r2SCAN molecular dynamics predicts that the recoil ejection of HfF from the surface of rearranged form of amorphous HfO2 with F, then modified (O replaced by 2 F: 3.3 per nm²) (kick along the outward normal to the group HfF as a whole, which has 6 Hf-F bonds to the surface and whose Hf lies 1.82 Å below the highest atom, 1.19 nm² cell at 0 K, one trajectory after a recoil of 15.9 eV, the departing fragment being the kicked atoms with any ligands that hung on them, less any that have broken away) (remark: may be off, as the trajectory didn't conserve energy well; a learned potential made the glass) has a force pulling the departing fragment back at t = 14.51 fs of 5.09 eV/Å, a force pulling the departing fragment back at t = 26.91 fs of 7.49 eV/Å, a force pulling the departing fragment back at t = 43.34 fs of 7.76 eV/Å, a force pulling the departing fragment back at t = 65.4 fs of 2.64 eV/Å, a force pulling the departing fragment back at t = 89.78 fs of 2.43 eV/Å and a force pulling the departing fragment back at t = 115.8 fs of -0.48 eV/Å.